Computed values

Calculations on MgPbO2 (Amm2) with rev-vdW-DF2 yield an effective mass of electrons of 0.42 m₀.
With DFT-PBE, we obtain for TiNiCuAl (P4mm) (-1.2% biaxial strain in the (001) plane) an average v_F of 3.733 10⁵ m/s, a spin polarisation of the electronic states near the Fermi level of 11.31 % and an average in-plane stress (tensile positive) of -1.427 GPa.
With HSEsol, we obtain for a nanosheet of SnPtSe4 (on the lattice of SnPtS4) an EA of 4.5 eV.
With DFT-PBE, we obtain for LiIrAl2 (Fm-3m) (on the lattice of LiIrGa2) a DOS within ~0.2 eV of E_F of 0.393 states/eV per atom and an average v_F of 7.744 10⁵ m/s.
Calculations on ordered Ge0.125Si0.875 (Pm) (+2.4% uniaxial strain along [001]) with DFT-r2SCAN yield a length of lattice vector a of 6.346 Å, a length of lattice vector b of 3.828 Å, a unit-cell edge length c of 6.821 Å, a mass per unit volume of 2.698 g/cc, a mean nearest-neighbour distance of 2.368 Å and a smallest first-neighbour distance of germanium of 2.391 Å.
Calculations on Pt3In3Sn2 (Pmm2) (+0.5% biaxial strain in the (100) plane) with DFT-PBE (remark: doubtful: the k-mesh, or the interpolation on it, may be too coarse) yield an E_strained − E_unstrained of 0.131 meV atom⁻¹ and an average in-plane stress (tensile positive) of 0.509 GPa.
Calculations on InAlO3 (R3c) with HSE06@PBE yield a calculated smallest valence-to-conduction band gap at the same k-point of 4.032 eV.
Calculations on ordered Sn0.125Si0.375Ge0.5 (Amm2) with DFT-r2SCAN yield a first-shell Ge bond distance (max.) of 2.580 Å.